Calculated properties

monoclinic ZrO2 [P21/c], As on Zr's site, charge 0, spin 1/2, about C1 symmetry, nucleus: O with 1 As at 1.79 Å and 2 Zr at 2.14 to 2.16 Å, 1.79 Å from the atom with the most spin
functional: r2SCAN on HSE06 geometries
remark: this charge is never the stable one
quadrupole coupling eQVzz/h of ¹⁷O: -5.32 MHz
net spin on the atom (in its Voronoi cell): 0.035 electrons

monoclinic HfO₂, N_O-Al_Hf, charge +1, spin 1/2, on the O site with 3 Hf at a mean 2.08 Å, about C1 symmetry, nucleus: O with 3 Hf at 2.05 to 2.13 Å, 2.64 Å from the atom with the most spin
functional: PBEsol on HSE06 geometries
remark: this charge is never the stable one; the sign means little, as η is near 1
quadrupole coupling eQVzz/h of ¹⁷O: -0.74 MHz

α-Al2O3 [R-3c], Y on Al's site, charge +1, spin 1/2, about C1 symmetry, nucleus: O with 4 Al at 1.87 to 2.01 Å, 2.49 Å from the atom with the most spin
functional: DD-PBE0 on HSE06 geometries
remark: the sign means little, as η is near 1
quadrupole coupling eQVzz/h of ¹⁷O: 1.33 MHz

alpha-quartz SiO2 [P3221], interstitial Na, charge 0, spin 1/2, about C1 symmetry, nucleus: O with 2 Si at 1.59 to 1.69 Å, 1.69 Å from the atom with the most spin
functional: r2SCAN on HSE06 geometries
remark: this charge is never the stable one
quadrupole coupling eQVzz/h of ¹⁷O: -4.07 MHz
net spin on the atom (in its Voronoi cell): 0.116 electrons